We ran DFT-PBE on wurtzite magnesium telluride (+0.8% uniaxial deformation along [0001]) and found that its strain averaged over the two transverse directions is -0.232 %.
When Ga₇P₄As₂Sb [#160] (-1.5% uniaxial deformation along [0001]) is calculated with DFT-PBE, the strain averaged over the two transverse directions is 0.278 %.
We ran DFT (LDA) on Zn2SnGeO6 [R3] (-1% uniaxial strain along [0001]) and found that its strain averaged over the two transverse directions is 0.210 %.
When TiSiC₂ [#160] (+1% uniaxial deformation along [0001]) is calculated with DFT-PBE, the strain averaged over the two transverse directions is -0.206 %.